{"compound": "Al2O3 in non-crystalline form", "system": "reaction Al-O + H2 → Al-H + H-O of one molecule with one Al-O bond, for one 1.83 Å Al–O linkage taken as typical, its attacked Al starting with 5 bonds to O and its outgoing O with 3 to Al at 98° and 107° to the linkage, once the molecule has reacted", "method": "r2SCAN+rVV10", "remark": "a learned potential made the glass; other bonds change too", "Bader charge of the attacked Al [e]": 2.48, "Bader charge of the leaving O [e]": -1.49, "Bader charge of the molecule's attacking H [e]": -0.78, "Bader charge of the transferred H [e]": 0.63}
{"compound": "AlN in non-crystalline form", "system": "reaction Al-N + HBr → Al-Br + H-N of one molecule with one Al-N bond, at one 1.9 Å bond picked as typical, with the attacked Al bonded to 4 N, and the leaving N to 4 Al at angles of 112°, 116° and 121° to the bond, before the molecule comes", "method": "r2SCAN+rVV10", "remark": "a learned potential made the glass", "Bader charge of the attacked Al [e]": 2.41, "Bader charge of the leaving N [e]": -2.40}
{"compound": "Zr2Al2O7 in non-crystalline form", "system": "reaction Al-O + H2O → Al-OH + H-O of one molecule with one Al-O bond, at one 1.82 Å bond picked as typical, with the attacked Al bonded to 5 O, and the leaving O to 1 Al and 2 Zr at angles of 108° and 136° to the bond, with the molecule beside it, before it reacts", "method": "r2SCAN+rVV10", "remark": "a learned potential made the glass; other bonds change too", "Bader charge of the attacked Al [e]": 2.50, "Bader charge of the leaving O [e]": -1.42, "Bader charge of the molecule's O [e]": -1.41, "Bader charge of the transferred H [e]": 0.65}